Calculations on the oxygen vacancy with an added hydrogen atom near the interface of amorphous Al2O3 deposited on monolayer WSe2 (1.7 Å into the amorphous Al2O3 from interface 1) with HISS (remark: one site in one model; shallow levels aren't counted) yield an equilibrium defect charge for any Fermi-level position within the band gap of monolayer WSe2 of 1 e.